First-principles data

## WAlS3O in No. 2
DFT-PBEsol results
remark: doubtful: the cell and its end members may not have kept one structure
energy of mixing ΔE_mix (reference states: WAlO4 and WAlS4, both in space group P21/c): 180.1 meV per atom